linear response in PBEsol run on YGe (Pnma) finished: electron-phonon mass enhancement parameter λ = 0.27
linear response in PBEsol run on Au2TlBi (P-6m2) finished: electron-phonon mass enhancement parameter λ = 0.56